DFT results

formula; case; theory; remark; total energy relative to the perovskite end members (0.5 SrTiO3 + 0.5 LaScO3) [meV per formula unit]
perovskite superlattice with SrTiO3 and LaScO3 layered parallel to the (111) plane; 2/2 cation-layer stacking, stress-free; LDA; not checked against measurements; 34.6